reaction Mo((CH3)3CN)2(N(CH3)2)2* → Mo((CH3)3CN)2(N(CH3)2)* + N(CH3)2* on Mo(321) precovered with 7.8 H per nm², slab area 1.67 × 10⁻¹⁴ cm² per cell by RPBE//rev-vdW-DF2 (remark: the barrier may be far too high, as the path may not begin at the reactant's lowest pose; the saddle has no imaginary mode on a rigid slab) → energy of the activated complex relative to the reactant in the gas phase 0.95 eV, E_TS(covered) − E_TS(clean), both relative to the gas phase 1.13 eV
reaction Ir(EtCp)(chd)* → Ir(EtCp)* + chd* on Ir(111) precovered with 5.6 CO per nm², 1.61 nm² cell, chd: 1,3-cyclohexadiene by rev-vdW-DF2 (remark: this method missed its lab check on clean surfaces' barriers; the barrier may be too high, as the path starts above the reactants' lowest state; any barrier to entering the layer is left out; DFT didn't follow the whole path) → energy of the activated complex relative to the reactant in the gas phase 0.13 eV
Rh(CH2CHCH2)3* → Rh(CH2CHCH2)2(CH2CHCH)* + H* on Rh(111) already carrying 10.2 × 10¹⁴ O adatoms/cm², slab area 1.57 × 10⁻¹⁴ cm² per cell by optB88-vdW//rev-vdW-DF2 (remark: the same calculation in rev-vdW-DF2 missed its lab check on clean surfaces' barriers; any barrier to entering the layer is left out) → energy of the activated complex relative to the reactant in the gas phase -0.80 eV
the reaction HCHO* → HCO* + H* on Ru(0001) precovered with 5.9 Cl per nm², 1.02 nm² cell by RPBE//rev-vdW-DF2 (remark: any barrier to entering the layer is left out) → energy of the activated complex relative to the reactant in the gas phase 0.20 eV
MoOCl4* dissociation into MoOCl3* and Cl* on Si-terminated Mo3Si(110) with 14.8 preadsorbed O atoms per nm², slab area 1.35 × 10⁻¹⁴ cm² per cell by r2SCAN+rVV10//rev-vdW-DF2 (remark: the same calculation in rev-vdW-DF2 missed its lab check on clean surfaces' barriers; the layer has a lower arrangement that the search missed; the surface itself rearranges; the layer rearranges into a higher form than its reference, and a lower one may exist; any barrier to entering the layer is left out) → energy of the activated complex relative to the reactant in the gas phase -0.60 eV
Al(CH3)2Cl* dissociation into Al(CH3)2* and Cl* on Al-terminated RuAl(100) with 16.7 preadsorbed O atoms per nm², slab area 1.07 × 10⁻¹⁴ cm² per cell by optB88-vdW//rev-vdW-DF2 (remark: the same calculation in rev-vdW-DF2 missed its lab check on clean surfaces' barriers; the layer has a lower arrangement that the search missed; the surface itself rearranges; counts from the reactant's rearranged layer; any barrier to entering the layer is left out) → energy of the activated complex relative to the reactant in the gas phase -2.58 eV
surface reaction Si3H8_ad → SiH3SiH2SiH2_ad + H_ad on Si-terminated MoSi2(112) (tetragonal phase) in the presence of 5.6 coadsorbed I per nm², slab area 1.24 × 10⁻¹⁴ cm² per cell by optB88-vdW//rev-vdW-DF2 (remark: the same calculation in rev-vdW-DF2 missed its lab check on clean surfaces' barriers; the barrier may be far too high, as the path may not begin at the reactant's lowest pose; the surface itself rearranges; the layer rearranges into a higher form than its reference, and a lower one may exist; the search may have missed a lower arrangement of the layer) → energy of the activated complex relative to the reactant in the gas phase 0.64 eV
reaction H2* → 2 H* on Si-terminated C54-TiSi2(111) precovered with 10.3 Cl per nm², slab area 1.36 × 10⁻¹⁴ cm² per cell by optB88-vdW//rev-vdW-DF2 (remark: the same calculation in rev-vdW-DF2 missed its lab check on clean surfaces' barriers; the layer has a lower arrangement that the search missed; the barrier may be far too high, as the path may not begin at the reactant's lowest pose; the surface itself rearranges; counts from the reactant's rearranged layer; the top may be too high, as its layer is in a higher form than the reactant's; may include a further rebuilding of the surface) → energy of the activated complex relative to the reactant in the gas phase 0.39 eV, E_TS(covered) − E_TS(clean), both relative to the gas phase 0.14 eV
Si2Cl6* → 2 SiCl3* on Si-terminated TaSi2(10-12) with 7.9 nm⁻² of preadsorbed Cl, slab area 1.53 × 10⁻¹⁴ cm² per cell by rev-vdW-DF2 (remark: this method missed its lab check on clean surfaces' barriers; the barrier may be too high, as the path starts above the reactants' lowest state; the surface itself rearranges; counts from the reactant's rearranged layer; the top may be too high, as its layer is in a higher form than the reactant's; may include a further rebuilding of the surface; DFT didn't follow the whole path) → energy of the activated complex relative to the reactant in the gas phase 2.25 eV, E_TS(covered) − E_TS(clean), both relative to the gas phase 2.16 eV
dissociation of adsorbed SiH3CH3 into SiH2CH3* and H* on Si-terminated NiSi2(111) bearing 5.2 CH2CHCH2 per nm², slab area 1.15 × 10⁻¹⁴ cm² per cell by RPBE//rev-vdW-DF2 (remark: the layer has a lower arrangement that the search missed; the surface itself rearranges; the search may have missed a lower arrangement of the layer) → energy of the activated complex relative to the reactant in the gas phase 2.32 eV, E_TS(covered) − E_TS(clean), both relative to the gas phase 1.30 eV
reaction HCl* → Cl* + H* on Ni-terminated δ-Ni2Si(100) (axes b < a < c) precovered with 2.9 PF3 per nm², slab area 1.05 × 10⁻¹⁴ cm² per cell by optB88-vdW//rev-vdW-DF2 (remark: the same calculation in rev-vdW-DF2 missed its lab check on clean surfaces' barriers; any barrier to entering the layer is left out) → energy of the activated complex relative to the reactant in the gas phase -0.43 eV
SiH3N(CH3)2(ads) → SiH2N(CH3)2(ads) + H(ads) on acac-precovered (1.9 nm⁻²) Ni/Si-terminated NiSi(111), 1.54 nm² cell, acac: acetylacetonate by RPBE//rev-vdW-DF2 (remark: the saddle has no imaginary mode on a rigid slab) → energy of the activated complex relative to the reactant in the gas phase 0.97 eV